- fcc Cu(110) capped with a thin melt-quenched Si3N4 layer, 51×10¹⁴ atoms/cm² in the layer, 2-sample average, 108 Å² lateral cell: PBEsol + Boltzmann transport (remark: the same calculation in r2SCAN missed its lab check; a learned potential made the layer) fraction of drift momentum lost in surface scattering, 1 - p (0 if specular) 0.733, Δρ·d per surface, thick-film limit, averaged over current directions 9.61 μΩ cm nm, (ρ_film − ρ_0)·t/2 for a thick film with two identical surfaces, j ∥ [1-10] 9.37 μΩ cm nm, (ρ_film − ρ_0)·t/2 for a thick film with two identical surfaces, j ∥ [001] 9.84 μΩ cm nm
- P21/m AuAl(010) with 8.1 O atoms per nm², deposited at random and annealed, mean of 2 samples, 160 Å² surface cell, cell with β = 92°: PBEsol + SOC + Boltzmann transport (remark: the same calculation in r2SCAN missed its lab check on pure metals; a wider cell would probably scatter more) fraction of drift momentum lost in surface scattering, 1 - p (0 if specular) 0.690, Δρ·d per surface, thick-film limit, averaged over current directions 14.46 μΩ cm nm, (ρ_film − ρ_0)·t/2 for a thick film with two identical surfaces, j ∥ [100] 18.85 μΩ cm nm, added resistivity times thickness per surface of a thick film (current perpendicular to [100]) 10.08 μΩ cm nm
- Si-terminated fluorite NiSi2(111) with one surface Ni vacancy per cell, terminated with the top layer 0.78 Å above the next ((Ni)) layer, surface cell area 151 Å²: LAK + Boltzmann transport (remark: the same calculation in r2SCAN missed its lab check on pure metals) fraction of drift momentum lost in surface scattering, 1 - p (0 if specular) 0.582, excess resistivity × film thickness per surface, thick-film limit 18.23 μΩ cm nm, diffuse scattering cross section per defect 10.8 Å², surface-defect resistivity increase times thickness, referred to the clean surface, per 1 nm⁻² of defects 3.38 μΩ cm nm
- fcc Ir(100) capped with a thin melt-quenched SiOCH layer, 47×10¹⁴ atoms/cm² in the layer, 2-sample average, 118 Å² lateral cell: LAK + Boltzmann transport (remark: the same calculation in r2SCAN missed its lab check; a learned potential made the layer) fraction of drift momentum lost in surface scattering, 1 - p (0 if specular) 0.617, excess resistivity × film thickness per surface, thick-film limit 4.63 μΩ cm nm
- Si/Ti-terminated FeB-type TiSi(001) with a flat, clean surface, terminated with the top layer 1.13 Å above the next (Si/Ti) layer, (1×1) surface cell: r²SCAN + Boltzmann transport (remark: this method missed its lab check on pure metals) fraction of drift momentum lost in surface scattering, 1 - p (0 if specular) 0.235, Δρ·d per surface, thick-film limit, averaged over current directions 12.38 μΩ cm nm, (ρ_film − ρ_0)·t/2 for a thick film with two identical surfaces, j ∥ [010] 12.28 μΩ cm nm, (ρ_film − ρ_0)·t/2 for a thick film with two identical surfaces, j ∥ [100] 12.46 μΩ cm nm, unrelaxed 1 − p, with p the Fuchs specularity parameter (0 for specular reflection) 0.227, surface-scattering contribution to the resistivity–thickness product per surface, thick-film limit, for fully diffuse scattering (p = 0) 52.56 μΩ cm nm
- fcc Cu(511) with a flat, clean surface, primitive surface cell: LAK + Boltzmann transport (remark: the same calculation in r2SCAN missed its lab check) fraction of drift momentum lost in surface scattering, 1 - p (0 if specular) 0.512, Δρ·d per surface, thick-film limit, averaged over current directions 6.14 μΩ cm nm, (ρ_film − ρ_0)·t/2 for a thick film with two identical surfaces, j ∥ [01-1] 4.09 μΩ cm nm, (ρ_film − ρ_0)·t/2 for a thick film with two identical surfaces, j ∥ [2-5-5] 8.18 μΩ cm nm, unrelaxed 1 − p, with p the Fuchs specularity parameter (0 for specular reflection) 0.524, surface-scattering contribution to the resistivity–thickness product per surface, thick-film limit, for fully diffuse scattering (p = 0) 11.99 μΩ cm nm
- Si-terminated fluorite CoSi2(111) roughened by 0.5 monolayer of its own atoms on random lattice sites, mean of 2 samples, cut with its top layer 0.77 Å above the next (Co) layer, 147 Å² surface cell: LAK + Boltzmann transport (remark: the same calculation in r2SCAN missed its lab check on pure metals; a lower electronic state was found but not used) fraction of drift momentum lost in surface scattering, 1 - p (0 if specular) 0.783, excess resistivity × film thickness per surface, thick-film limit 14.91 μΩ cm nm
- bcc W(100) surface with one H adatom per surface cell, A = 161 Å² per surface cell: PBEsol + SOC + Boltzmann transport (remark: the same calculation in r2SCAN missed its lab check; the bare face reconstructs in this cell) fraction of drift momentum lost in surface scattering, 1 - p (0 if specular) 0.494, excess resistivity × film thickness per surface, thick-film limit 9.98 μΩ cm nm, diffuse scattering cross section per defect 11.5 Å², surface-defect resistivity increase times thickness, referred to the clean surface, per 1 nm⁻² of defects 2.31 μΩ cm nm